{"formula": "K2FeF5", "sg": "Pnma", "xc": "r²SCAN+U and HSE06", "strongest infrared line [cm-1]": 482, "strongest infrared line's intensity [km/mol]": 342, "total infrared intensity [km/mol]": 1870, "highest polar longitudinal frequency [cm-1]": 582}
{"formula": "ferroelectric orthorhombic HfO2", "case": "electron transport", "xc": "PBEsol on HSE06 bands + SOC", "conductivity mass at 300 K (a) [m_e]": 2.8, "conductivity mass at 300 K (b) [m_e]": 2.8, "conductivity mass at 300 K (c) [m_e]": 1.4}
{"formula": "Sr2Bi2O2Se3", "sg": "C2/m", "case": "electrons", "xc": "r²SCAN + SOC", "remark": "The undoped crystal's own electrons and holes change the coefficient by 10 μV/K or more up to 10¹⁸ per cm³ at 900 K, and the second set's often at heavier doping and lower temperature too. Those values hang on the gap, and on giving electrons and holes the same relaxation time. r2SCAN usually makes a gap too narrow. HSE06 gives these bands a gap of 1.25 eV", "highest power factor over relaxation time (300 K) [×10¹⁰ W/(m K² s)]": 15, "highest power factor over relaxation time (600 K) [×10¹⁰ W/(m K² s)]": 26, "highest power factor over relaxation time (900 K) [×10¹⁰ W/(m K² s)]": 37}
{"formula": "LaCr(PO4)2", "sg": "P-3, #147", "xc": "r²SCAN+U and HSE06", "highest polar longitudinal frequency [cm-1]": 1169}
{"formula": "BaMg2Al2N4", "sg": "Cm, #8", "xc": "r2SCAN", "rms displacement at 298 K (Al, a) [Å]": 0.060, "rms displacement at 298 K (Al, b) [Å]": 0.060, "rms displacement at 298 K (Al, c) [Å]": 0.060, "rms displacement at 298 K (N, a) [Å]": 0.070, "rms displacement at 298 K (N, b) [Å]": 0.064, "rms displacement at 298 K (N, c) [Å]": 0.071}
{"formula": "ordered SrZr0.25Ti0.75O3", "sg": "Pmmm, #47", "case": "electron transport", "xc": "r²SCAN + SOC", "Seebeck coefficient at 900 K (doping 1e+18 per cm³) [μV/K]": -753, "Seebeck coefficient at 900 K (doping 1e+19 per cm³) [μV/K]": -555, "Seebeck coefficient at 900 K (doping 1e+20 per cm³) [μV/K]": -357, "Seebeck coefficient at 900 K (doping 1e+21 per cm³) [μV/K]": -168}
{"formula": "SrZnCr2O8", "sg": "R-3, #148", "case": "at 300 K", "xc": "r2SCAN", "lattice thermal conductivity within one 100 nm grain (a) [W/(m K)]": 1.3, "lattice thermal conductivity within one 100 nm grain (b) [W/(m K)]": 1.3, "lattice thermal conductivity within one 100 nm grain (c) [W/(m K)]": 0.97}
{"formula": "ZnCO3", "sg": "Pnma", "case": "at 600 K", "xc": "r2SCAN", "median free path (heat carriers) [nm]": 5.1, "median speed (heat carriers) [km/s]": 3.0, "median lifetime (heat carriers) [ps]": 1.6}